the Mg-Pd-Ga compound MgPdGa [I4mm, #107] was studied in PET-OMat-S (machine-learned potential), where its lowest optical-branch frequency at the BZ center (negative for an imaginary mode) equals 134.6 cm^-1.
InBN2 [P3m1] was studied in PET-OMat-S (machine-learned potential), where its lowest optical-branch frequency at the BZ center (negative for an imaginary mode) equals 170.2 cm^-1.